{"compound": "Cs2Li3FeO4", "space_group": "Ibam", "method": "r2SCAN+U", "effective mass of electrons [m_e]": 43.00}